DFT results

Formula, Space group, Case, Functional, Remark, Electron affinity χ [eV]
ScAsSe, Pnma, "(001) slab, film thickness 18.1 Å", DFT-LDA, -, 4.76
SbGaSe₂Te, Pm, "two-dimensional (2D) nanosheet, 1L", v2-sregTM, doubtful, 4.90
Li₃Ba₂NbN₄, C2/c, "(001) slab, film thickness 4.8 Å", DFT (PBEsol), -, 1.12
Ag₂GaBS₄, I4̄, "(100) slab, film thickness 8.2 Å", hybrid DFT (HSE06), -, 3.73
Sr₂Mn₂SnO₈, C2/m, "(110) slab, film thickness 10.4 Å", DFT (r2SCAN), -, 3.38
ordered Sc₀.₂In₀.₆Ga₀.₂N, R3m, "(112̄0) slab, film thickness 6.9 Å", AM05, -, 3.64
CuNiSbS3, P212121, "(010) surface, 3.7 Å film", DFT-LDA, -, 5.13
CuHgInTe₃, Cm, "(010) slab, film thickness 6.7 Å", HISS, -, 3.83